DFT results

tetragonal SrTiO3 [I4/mcm], vacancy of O next to a vacancy of Ti, charge -1, spin 1/2, on the O site with 4 Sr and 2 Ti at a mean 2.49 Å, about C1 symmetry, nucleus: Sr with 11 O at 2.51 to 2.84 Å, 2.51 Å from the atom with the most spin
functional: r2SCAN on HSE06 geometries
remark: this charge is never the stable one; some of the distortion may be the host's own
quadrupole coupling eQVzz/h of ⁸⁷Sr: -37.0 MHz
net spin on the atom (in its Voronoi cell): -0.004 electrons